DFT results

1. WNiO4 in P2/c: derived from Berry phases for the Born charges (r2SCAN) largest principal Born charge of W 8.03 e
2. Y3WO7 in Cmcm: derived from Berry phases for the Born charges (r2SCAN+U) largest principal Born charge of W 7.20 e